Simulation summary

At the PBE level, scheelite-type hafnium germanate (remark: doubtful) shows a me* of 0.72 m_e.
At the r2SCAN+D3(BJ) level, trigonal Pb2CaI6 (No. 156) (ε_biax = +1.5% in the (0001) plane, all other strains zero) shows a me* of 0.39 m_e.
At the PBEsol level, tetragonal Cd2TeSe (No. 115) shows a me* of 0.04 m_e.
At the r2SCAN level, orthorhombic LuAgSe2 (No. 19) shows a me* of 0.69 m_e.